compound & space group & system & functional & remark & result \\
\hline
GaBP2 & R3m & (11-20) surface, 7.1 Å film & PET-OMat-S (machine-learned potential) & - & surface energy per unit area 0.61 J/m2 \\
WHf$_{3}$O$_{8}$ & Cmmm & (010)-oriented surface, 6.9 Å thick film & GGA-PBE & - & computed energy gap 0.00 eV \\
Ti & P6/mmm & neutral Ti interstitial, 36-atom cell & GGA-PBEsol & - & density of states within about 0.4 eV of the Fermi energy 1.121 states/eV per atom \\
NbTiC$_{2}$ & R$\bar{3}$m & neutral Nb vacancy, 28-atom host supercell, chemical potentials taken from the elemental phases & GGA-PBE & - & E$_{form}$ 6.23 eV \\
MgZnO2 & P3m1 & (11-20) surface, 6.6 Å film & PBEsol+D3 & doubtful: it includes the strain energy of another functional's geometry & surface energy per unit area 1.60 J/m2 \\
PdPtGeSi & Pmn2$_{1}$ & (100)-oriented surface, 7.2 Å thick film & r²SCAN & - & density of states within about 0.2 eV of the Fermi energy 0.371 states/eV per atom \\
Sc3In2GaN6 & C2/m & - & r²SCAN & - & mean atomic volume 11.5 A^3/atom \\
RuReB$_{4}$ & P$\bar{6}$m2 & neutral C in an interstitial position, 24-atom host supercell, chemical potentials taken from the elemental phases & revTPSS & doubtful: it includes the strain energy of another functional's geometry & E$_{form}$ 5.39 eV \\
Pb$_{2}$CdRh$_{2}$Ge & Fmm2 & - & SCAN & - & density of states within about 0.4 eV of the Fermi energy 0.499 states/eV per atom \\
Al$_{4}$GaAs$_{5}$ & I$\bar{4}$ & - & GGA-PBEsol & - & a-axis lattice constant 8.990 Å; c-axis lattice parameter 5.686 Å; crystal density 3.991 g/cc; average nearest-neighbour interatomic distance 2.461 Å; minimum atomic pair distance r$_{min}$ 2.460 Å \\
CuNi$_{3}$Pt$_{2}$ & P2/m & - & EAM (force field) & - & mean atomic volume 11.9 A^3/atom \\
ZrTe2 & P-3m1 & neutral Li interstitial, 27-atom cell & GGA-PBEsol & - & density of states within about 0.4 eV of the Fermi energy 0.348 states/eV per atom \\